Calculated properties

r²SCAN molecular dynamics run on initially bare monoclinic HfO2(-111), then modified (O replaced by 2 F: 10.7 per nm²), recoil ejection of HfF2 from the surface, kick along the outward normal to the group HfF2 as a whole, which has 4 Hf-F bonds to the surface and whose Hf lies 1.63 Å below the highest atom, 1.31 nm² cell at 0 K (remark: not checked against measurements; it probably comes clear as an ion, and the cost of making it neutral is counted; may be off, as the trajectory didn't conserve energy well; the threshold for a recoil of one of its atoms alone could be quite different) finished: minimum recoil energy for the Hf to leave as HfF4 = 10.6 eV
r²SCAN molecular dynamics run on fluorinated bixbyite Y2O3(111), with 9.3 F per nm², recoil ejection of O from the surface, kick along the outward normal to the O atom, which has 3 O-Y bonds to the surface and lies 0.35 Å below the highest atom, 1.94 nm² cell at 0 K (remark: not checked against measurements) finished: threshold energy for recoil ejection = 10.6 eV, ratio of the recoil energy threshold to the removal energy with atoms held fixed = 1.07
r²SCAN molecular dynamics run on initially bare Cu(110), then modified (added N: 1.4 per nm²), recoil ejection of N from the surface, kick along the outward normal to the N atom, which has 5 N-Cu bonds to the surface and is outermost, 0.72 nm² cell at 0 K (remark: this method missed its lab check on differences between elements' cohesive energies) finished: threshold energy for recoil ejection = 4.66 eV, ratio of the recoil energy threshold to the removal energy with atoms held fixed = 1.03